Computed values

gas-phase dissociative ionization e⁻ + InMe2(hfac) → InMe(hfac) + CH3⁺ + 2 e⁻, hfac: hexafluoroacetylacetonato
functional: r2SCAN-D4//ωB97X-D3(BJ)
remark: not checked against measurements
thermochemical threshold energy at 0 K: 12.68 eV

Cl-atom loss on electron ionization of gaseous GeCl(OH)3 (products: Ge(OH)3⁺ + Cl + 2 e⁻)
functional: ωB97M-V//ωB97X-D3(BJ)
remark: not checked against measurements
thermochemical threshold energy at 0 K: 11.78 eV

the gas-phase ion-pair formation e⁻ + n-C3F7I → n-C3F7⁺ + I⁻ + e⁻, parent molecule: heptafluoro-1-iodopropane
functional: r2SCAN-D4//ωB97X-D3(BJ)
remark: not checked against measurements
thermochemical threshold energy at 0 K: 8.26 eV

dissociative (e,2e) reaction of gas-phase CoH2F leading to neutral CoH2 and the F⁺ ion
functional: PBE0-D3(BJ)//ωB97X-D3(BJ)
remark: not checked against measurements; a ground state's spin is unsure; a species has a lower, rearranged form
thermochemical threshold energy at 0 K: 20.42 eV

dissociative (e,2e) reaction of gas-phase NbFCl2 leading to neutral NbCl2 and the F⁺ ion
functional: PBE0-D3(BJ)//ωB97X-D3(BJ)
remark: not checked against measurements
thermochemical threshold energy at 0 K: 23.16 eV

dissociative (e,2e) reaction of gas-phase SiF2BrI leading to neutral SiF2I and the Br⁺ ion
functional: ωB97M-V//ωB97X-D3(BJ)
remark: not checked against measurements
thermochemical threshold energy at 0 K: 15.71 eV

the gas-phase ion-pair formation e⁻ + InHMe2 → InHMe⁺ + CH3⁻ + e⁻
functional: PBE0-D3(BJ)//ωB97X-D3(BJ)
remark: not checked against measurements
thermochemical threshold energy at 0 K: 8.92 eV

gas-phase dissociative ionization e⁻ + InMe(AsH3) → InMe⁺ + AsH3 + 2 e⁻
functional: PBE0-D3(BJ)//ωB97X-D3(BJ)
remark: not checked against measurements
thermochemical threshold energy at 0 K: 7.44 eV

electron-impact cracking of P(OH)2 gas to P(OH)⁺ + OH + 2e⁻
functional: PBE0-D3(BJ)//ωB97X-D3(BJ)
remark: not checked against measurements
thermochemical threshold energy at 0 K: 12.52 eV

gas-phase dissociative electron attachment e⁻ + ScEtCl2 → ScCl2 + C2H5⁻
functional: CCSD(T)//ωB97X-D3(BJ)
remark: not checked against measurements
thermochemical threshold energy at 0 K: 3.46 eV

the gas-phase dissociative electron attachment e⁻ + SiMeBr3 → SiBr3 + CH3⁻
functional: PBE0-D3(BJ)//ωB97X-D3(BJ)
remark: not checked against measurements
thermochemical threshold energy at 0 K: 3.77 eV

the gas-phase ion-pair formation e⁻ + OPh → Ph⁺ + O⁻ + e⁻, parent molecule: phenoxyl radical
functional: PBE0-D3(BJ)//ωB97X-D3(BJ)
remark: not checked against measurements
thermochemical threshold energy at 0 K: 12.32 eV

NH2⁺ + Ir(NH2) + 2e⁻ fragmentation channel of gas-phase Ir(NH2)2 under electron impact
functional: r2SCAN-D4//ωB97X-D3(BJ)
remark: not checked against measurements
thermochemical threshold energy at 0 K: 14.76 eV

gas-phase ion-pair formation e⁻ + SnEt → Sn⁻ + C2H5⁺ + e⁻
functional: PBE0-D3(BJ)//ωB97X-D3(BJ)
remark: not checked against measurements
thermochemical threshold energy at 0 K: 8.91 eV

gas-phase dissociative electron attachment e⁻ + HfCpMe3 → HfMe3⁻ + Cp
functional: B2GP-PLYP-D3(BJ)//ωB97X-D3(BJ)
remark: not checked against measurements
thermochemical threshold energy at 0 K: 4.36 eV

H⁻ + TaO⁺ ion-pair channel of gas-phase Ta(O)H under electron impact
functional: B2GP-PLYP-D3(BJ)//ωB97X-D3(BJ)
remark: not checked against measurements; a ground state's spin is unsure
thermochemical threshold energy at 0 K: 9.77 eV

dissociative (e,2e) reaction of gas-phase MoBr(CO)3 leading to neutral Mo(CO)3 and the Br⁺ ion
functional: r2SCAN-D4//ωB97X-D3(BJ)
remark: not checked against measurements
thermochemical threshold energy at 0 K: 14.93 eV

gas-phase DEA channel Cu(N2) + e⁻ → Cu⁻ + N2
functional: CCSD(T)//ωB97X-D3(BJ)
remark: not checked against measurements
thermochemical threshold energy at 0 K: -1.22 eV

the gas-phase dissociative electron attachment e⁻ + ZrCl3(OtBu) → ZrCl3⁻ + OtBu
functional: PBE0-D3(BJ)//ωB97X-D3(BJ)
remark: not checked against measurements; a ground state's spin is unsure
thermochemical threshold energy at 0 K: 3.73 eV

the gas-phase dissociative ionization e⁻ + CoCl2(NCMe) → CoCl2 + MeCN⁺ + 2 e⁻, NCMe: acetonitrile
functional: r2SCAN-D4//ωB97X-D3(BJ)
remark: not checked against measurements
thermochemical threshold energy at 0 K: 12.60 eV

electron-induced heterolytic cleavage of gas-phase TeCl into the Te cation and the Cl anion
functional: r2SCAN-D4//ωB97X-D3(BJ)
remark: not checked against measurements
thermochemical threshold energy at 0 K: 8.18 eV

gas-phase ion-pair formation e⁻ + CH2=CMeCOOMe → CH3C(CH2)CO2⁻ + CH3⁺ + e⁻, parent molecule: methyl methacrylate
functional: B2GP-PLYP-D3(BJ)//ωB97X-D3(BJ)
remark: not checked against measurements
thermochemical threshold energy at 0 K: 10.04 eV

the gas-phase dissociative ionization e⁻ + S(O)H → SH⁺ + O + 2 e⁻
functional: PBE0-D3(BJ)//ωB97X-D3(BJ)
remark: not checked against measurements
thermochemical threshold energy at 0 K: 14.60 eV

gas-phase negative ion formation via e⁻ + SiHF2Br → SiF2Br + H⁻
functional: CCSD(T)//ωB97X-D3(BJ)
remark: not checked against measurements
thermochemical threshold energy at 0 K: 3.38 eV

the gas-phase dissociative electron attachment e⁻ + Si(NMe2)3 → Si(NMe2)2 + NMe2⁻
functional: r2SCAN-D4//ωB97X-D3(BJ)
remark: not checked against measurements
thermochemical threshold energy at 0 K: 1.63 eV

the gas-phase dissociative electron attachment e⁻ + CHF2OCH3 → CH3OCF2⁻ (rearranged) + H, parent molecule: difluoromethyl methyl ether
functional: CCSD(T)//ωB97X-D3(BJ)
remark: not checked against measurements
thermochemical threshold energy at 0 K: 0.50 eV

H-atom loss on electron ionization of gaseous SnH2I (products: SnHI⁺ + H + 2 e⁻)
functional: r2SCAN-D4//ωB97X-D3(BJ)
remark: not checked against measurements
thermochemical threshold energy at 0 K: 10.26 eV

gas-phase dissociative ionization e⁻ + SiCl2(OiPr) → SiCl2 + OiPr⁺ (rearranged) + 2 e⁻
functional: CCSD(T)//ωB97X-D3(BJ)
remark: not checked against measurements
thermochemical threshold energy at 0 K: 8.83 eV

the gas-phase dissociative electron attachment e⁻ + Si(NMe2)3(NEtMe) → Si(NMe2)2(NEtMe)⁻ + NMe2
functional: r2SCAN-D4//ωB97X-D3(BJ)
remark: not checked against measurements
thermochemical threshold energy at 0 K: 2.93 eV

gas-phase dissociative ionization e⁻ + CuCp(PMe3) → CuCp + PMe3⁺ + 2 e⁻
functional: ωB97M-V//ωB97X-D3(BJ)
remark: not checked against measurements
thermochemical threshold energy at 0 K: 9.92 eV

gas-phase negative ion formation via e⁻ + YCl3(PH3) → YCl2(PH3) + Cl⁻
functional: ωB97M-V//ωB97X-D3(BJ)
remark: not checked against measurements
thermochemical threshold energy at 0 K: 2.18 eV

the gas-phase dissociative electron attachment e⁻ + TaCl3(NH2) → TaCl2(NH2) + Cl⁻
functional: CCSD(T)//ωB97X-D3(BJ)
remark: not checked against measurements; a ground state's spin is unsure
thermochemical threshold energy at 0 K: 0.88 eV